At the r2SCAN level, Y6CP2Te3 (C2/m) shows a perceptual lightness L* of 64, an a* value of -2, a CIE 1976 b* coordinate of 2 and a C*_ab of 3.

At the r2SCAN level, Zr₂Ni₆Zn (C2/m) shows a perceptual lightness L* of 80, an a* value of 4, a CIE 1976 b* coordinate of 1 and a C*_ab of 4.